DFT results

Within GGA-PBEsol, Pt on the Li site (site 3 of 3) in lithium orthotantalate (Li3TaO4) [P2/c, #13] (1/12 substitution) is found to have a net spin magnetic moment per cell of 0.998 μ_B and a maximum local spin moment of 0.585 μ_B. The (110) surface of Pt3Ni5 [P4/mmm, #123] (3.8 Å thin film) was studied in HSE, where its spin polarisation in the vicinity of the Fermi level equals -20.21 % and its maximum local spin moment equals 1.317 μ_B. B2PAs [Cm, #8] ((10-10) biaxial strain ε = +1.2% (a {211} plane of the underlying cubic structure)) was studied in evGW0@PBEsol, where its calculated largest E_g near the Fermi energy equals 1.399 eV and its calculated highest occupied to lowest unoccupied eigenvalue gap equals 1.399 eV. Within GGA-PBEsol, a neutral vacant Te site (site 1 of 2) in La4InTe3 [I4/mmm, #139] (supercell size: 32 atoms) is found to have a density of states within about 0.4 eV of the Fermi energy of 0.612 states/eV per atom. Within HSEsol, the (010) surface of Ba2N2F [C2/c] (8.2 Å film) (remark: doubtful: this k-mesh is coarse for a metal) is found to have an ionisation energy of 1.6 eV. Within LDA, the (001) surface of Ni3Ge4 [C2/m] (4.7 Å film) (remark: doubtful: it includes the strain energy of another functional's geometry) is found to have an E_surf of 1.4 J m-2. Within r2SCAN+SOC, the (10-10) surface of LaRuIn [P-62m, #189] (6.4 Å thin film) is found to have a density of states within about 0.2 eV of the Fermi energy of 0.419 states/eV per atom. RbSbF3Br [P-1, #2] was studied in r2SCAN+D4 (remark: doubtful: it includes the strain energy of another functional's geometry), where its enthalpy of formation equals -2.4 eV/atom. Within HSE, a neutral vacant Mg site (6-fold site) in Ca3Mg7Zn2 [C2/m, #12] (36-atom supercell, referenced to the pure elements) (remark: doubtful: it includes the strain energy of another functional's geometry) is found to have an E_form of 1.0 eV. Vanadium on the Ta site (site 1 of 2) in HfTa3C4 [I4/mmm, #139] (1/12 substitution) was studied in BEEF-vdW, where its density of states within about 0.4 eV of the Fermi energy equals 0.309 states/eV per atom. The neutral Se self-interstitial in HgZnC4N4Se4 [P1, #1] (supercell size: 28 atoms) was studied in HSE, where its calculated largest E_g near the Fermi energy equals 3.027 eV and its calculated highest occupied to lowest unoccupied eigenvalue gap equals 3.027 eV. Within r2SCAN+SOC, the (110) surface of ScAg8 [I4/mmm, #139] (6.1 Å thin film) is found to have an E_surf of 0.9 J m-2. A neutral C vacancy in CsBC4N4 [C2/c] (40-atom cell) was studied in HSE, where its average outward relaxation of the first-neighbor shell around the defect equals -1.045 Å and its max. displacement of host atoms equals 1.065 Å. The (010) surface of Sc5HfN6 [C2/m, #12] (4.7 Å thin film) was studied in r2SCAN+SOC (remark: doubtful), where its vacuum work function equals 2.6 eV. Within HSE, Br on the Te site (site 2 of 2) in La4AsTe3 [Cmmm, #65] (1/12 substitution) is found to have a density of states within about 0.4 eV of the Fermi energy of 0.425 states/eV per atom. Cd3ZnS3Te [R3m, #160] was studied in GGA-PBEsol, where its enthalpy of formation equals -0.6 eV/atom. A neutral Mg-on-Al antisite defect in Mg2Al2Se3Te2 [P-3m1, #164] (supercell size: 63 atoms) was studied in HSE06+D3(BJ), where its calculated largest E_g near the Fermi energy equals 2.651 eV and its calculated highest occupied to lowest unoccupied eigenvalue gap equals 0.000 eV. Within HSE, Bi substituting for Sb (3-fold site) in BaSb3 [C2/m] (1 in 24) is found to have a density of states within about 0.4 eV of the Fermi energy of 0.112 states/eV per atom. Within PBEsol+DMFT, a neutral vacant Fe site in ScFe4Ga [F-43m, #216] (supercell size: 24 atoms) is found to have a largest persistent d-electron local moment in the paramagnet of 1.564 μ_B and a maximum instantaneous local moment of a d shell of 2.270 μ_B. Within r²SCAN, the (11-20) surface of Sc2SbTe [P63/mmc] (8.2 Å film) is found to have an E_surf of 0.9 J m-2. BaCa3Co2Na2N2 [Fmmm, #69] was studied in r²SCAN, where its enthalpy of formation equals -0.1 eV/atom. A neutral Se-on-S antisite in Y4N2S2Se [C2/m] (27-atom cell, from the pure elements) was studied in r²SCAN, where its E_form equals 0.4 eV. Within HSEsol, Ga substituting for B in TbIr3B2 [P6/mmm] (1 in 12) is found to have a density of states within about 0.4 eV of the Fermi energy of 0.276 states/eV per atom, a spin polarisation in the vicinity of the Fermi level of -2.42 %, a net spin magnetic moment per cell of 36.52 μ_B and a maximum local spin moment of 6.048 μ_B. Within MACE-MPA-0+D3(BJ) (machine-learned potential), In4GaAs4Sb [Cm, #8] is found to have a frequency of the lowest Γ-point optical mode (negative values denote imaginary frequencies) of 40.72 cm^-1. Nb substituting for Zr (15-fold site) in Zr3IrN [Cmcm] (1 in 18) was studied in r²SCAN, where its density of states within about 0.4 eV of the Fermi energy equals 0.538 states/eV per atom. Cs2KHSe2O8 [C2/m, #12] was studied in OFR2, where its volume equals 18 A^3/atom. The (100) surface of LaIrGeN [P4/nmm] (8.1 Å film) was studied in GGA-PBEsol, where its calculated bandgap equals 0.0 eV. Within vdW-DF-C09, Sr on the Hf site in CdI2-type hafnium ditelluride (1/9 substitution) is found to have a density of states within about 0.4 eV of the Fermi energy of 0.294 states/eV per atom. Within r²SCAN, a neutral vacant Ru site in Ru2BiO6 [P-31m, #162] (supercell size: 27 atoms) is found to have a density of states within about 0.4 eV of the Fermi energy of 0.605 states/eV per atom. TiFePt2 [I4/mmm, #139] was studied in r²SCAN, where its enthalpy of formation equals -0.8 eV/atom. C substituting for O in Mg2GeO4 [Fd-3m] (1 in 32) was studied in GGA-PBEsol, where its substitution energy equals 8.1 eV. Within r2SCAN+SOC, the (110) surface of Pt4PdZn5 [P4/mmm] (8.0 Å film) (remark: doubtful: it includes the strain energy of another functional's geometry) is found to have an E_surf of 1.8 J m-2.